Within PW91, the (11-20) surface of GaInN2 (R3m, rhombohedral) (film thickness 8.5 Å) (remark: doubtful: it includes the strain energy of another functional's geometry) is found to have a surface formation energy of 1.31 J/m².
Within EAM (force field), the (110) surface of Mo2Pt3Pd (Pmm2) (4.5 Å film) is found to have a surface formation energy of 1.96 J/m².
The (110) surface of B2 AlCo (Pm-3m, cubic) (film thickness 6.0 Å) was studied in r2SCAN (remark: doubtful: it includes the strain energy of another functional's geometry), where its surface formation energy equals 2.50 J/m².
Within PET-OMat-S (machine-learned potential), the (010) surface of W3Ge2Si4 (Fmm2) (13.8 Å film) is found to have a surface formation energy of 1.62 J/m².
Within r2SCAN+D3(BJ), the (100) surface of SnRb2O2 (P2_12_12_1, orthorhombic) (film thickness 8.8 Å) is found to have a surface formation energy of 0.36 J/m².
Within PBE, the (11-20) surface of AlNiCo (P3m1, trigonal) (film thickness 3.9 Å) is found to have a surface formation energy of 2.14 J/m².
The (110) surface of Heusler Co2FeGe (film thickness 4.0 Å) was studied in PBEsol, where its surface formation energy equals 1.99 J/m².
The (100) surface of CoTiSi (Pnma, orthorhombic) (film thickness 6.1 Å) was studied in PET-OMat-S (machine-learned potential), where its surface formation energy equals 2.50 J/m².
The (110) surface of DyNiSb (F-43m) (4.4 Å film) was studied in PBEsol, where its surface formation energy equals 1.19 J/m².
The (010) surface of Al3GaN4 (Cm, monoclinic) (film thickness 7.9 Å) was studied in PET-OMAD-S (machine-learned potential), where its surface formation energy equals 2.22 J/m².
The (10-10) surface of ThNa2F6 (P-62m, hexagonal) (film thickness 5.2 Å) was studied in r2SCAN, where its surface formation energy equals 0.36 J/m².
Within MACE-MPA-0 (machine-learned potential), the (110) surface of chalcopyrite SnZnAs2 (film thickness 10.3 Å) is found to have a surface formation energy of 0.52 J/m².
Within PET-OMat-S (machine-learned potential), the (110) surface of Ni2CoFe (Pmmm, orthorhombic) (film thickness 6.0 Å) is found to have a surface formation energy of 2.11 J/m².
Within PET-OMAD-S (machine-learned potential), the (010) surface of SnAg2BaSe4 (I222, orthorhombic) (film thickness 7.4 Å) is found to have a surface formation energy of 0.23 J/m².
Within PBE, the (0001) surface of Zn3Sc (P6_3/mmc, hexagonal) (film thickness 8.8 Å) is found to have a surface formation energy of 1.07 J/m².
Within SevenNet-0 (machine-learned potential), the (001) surface of monoclinic HfO2 (P21/c) (10.5 Å film) is found to have a surface formation energy of 1.39 J/m².
Within MACE-MPA-0 (machine-learned potential), the (10-10) surface of NiMnTe2 (P-3m1, trigonal) (film thickness 7.0 Å) is found to have a surface formation energy of 0.22 J/m².
Within PET-MAD-S 1.6 (machine-learned potential), the (010) surface of ZrTiSiGe (P21/m) (3.7 Å film) is found to have a surface formation energy of 1.73 J/m².
The (11-20) surface of NbSi3C4 (R3m, rhombohedral) (film thickness 4.7 Å) was studied in PBEsol, where its surface formation energy equals 2.46 J/m².
Within PET-OMat-S (machine-learned potential), the (100) surface of Al5PAs4 (Imm2, orthorhombic) (film thickness 4.0 Å) is found to have a surface formation energy of 0.60 J/m².
Within PBE, the (11-20) surface of Nb2C (P-3m1, trigonal) (film thickness 7.8 Å) is found to have a surface formation energy of 2.97 J/m².
The (11-20) surface of In2BPSb2 (P3m1, trigonal) (film thickness 6.3 Å) was studied in PBE+D3(BJ) (remark: doubtful: it includes the strain energy of another functional's geometry), where its surface formation energy equals 0.47 J/m².
Within WC, the (10-10) surface of L11 PtCu (R-3m) (6.3 Å film) (remark: doubtful: it includes the strain energy of another functional's geometry) is found to have a surface formation energy of 2.12 J/m².
Within r2SCAN, the (010) surface of NiFeB2 (P2_1/m, monoclinic) (film thickness 10.6 Å) (remark: doubtful: it includes the strain energy of another functional's geometry) is found to have a surface formation energy of 3.12 J/m².